| crystal | theory | result |
|---|---|---|
| δ-NbN (100)/ZnO2H2 (001) stack | r²SCAN+rVV10 | shortest film–substrate distance 2.10 Å; interfacial dipole energy -0.172 eV |
| F-43m BeTe(111)B on P63/mmc SrIn2P2(0001) | r²SCAN+rVV10 | work of separation W_sep 0.852 J m⁻²; shortest film–substrate distance 2.15 Å; interfacial dipole energy 0.425 eV |